Computed values

Calculations on Ba3RaTe4 (#221) with mTASK yield a harmonic average of the effective mass of holes over crystal directions of 0.526 m_e. Calculations on Li3OsO4 (#12) with DFT (PBEsol) (remark: not the ground state) yield a magnetic moment of 0.2 μB/atom. With hybrid DFT (HSE06), we obtain for an O_{N} center (next to 1 Nb, 3 Ta and 2 V) in Ta2NbVN4 (#25) (1/16 substitution) a DOS within ~0.4 eV of EF of 0.092 states/eV per atom. With DFT (PBEsol), we obtain for a neutral In-on-Ag antisite (site 3 of 8) in AuAg8In3 (P3m1) (48-atom cell, from the pure elements) an E_form of -0.4 eV.